Computed values

DFT (PBEsol) run on Al4Co2CuNi [Pmm2] finished: lowest optical phonon frequency at Γ (imaginary shown as negative) = 65.15 1/cm